{"compound": "GaNi₄La₂P₃", "space_group": "P4̄m2, No. 115", "system": "(112) facet, top layer NiP, then La₂Ni₂GaP", "method": "r²SCAN", "direction-averaged surface stress (tensile positive) [N/m]": 1.0}
{"compound": "ScBiSr₂O₆", "space_group": "P2₁/c, No. 14", "system": "N_O center, 4e site (0.33, 0.21, 0.04)", "method": "r²SCAN with HSE06 band edges", "ε(3+/2+) − E_v [eV]": 1.11, "E_c − ε(3+/2+) [eV]": 2.60, "acceptor ionization energy (0/-) [eV]": 2.26, "E_c − ε(0/-) [eV]": 1.45}